{"formula": "rhodium thermal ALD on the Rh(111) surface by alternating Rh(CH2CHCH2)(CO)2 and N2H4 pulses", "case": "doses: 10 Pa for 2 s then 100 Pa for 10 s, with 5 s purges", "xc": "a mean-field microkinetic model on RPBE//rev-vdW-DF2 (worse than guessing on published processes)", "remark": "this model missed its lab check; the model has no sink for the precursor's carbon, so any that stays limits growth; unlimited, CVD-like growth from an endless supply of gas, with solid C favoured", "net Rh growth per cycle (200 °C) [atoms/nm²]": 0.61, "net Rh growth per cycle (300 °C) [atoms/nm²]": 67, "net Rh growth per cycle (400 °C) [atoms/nm²]": 370}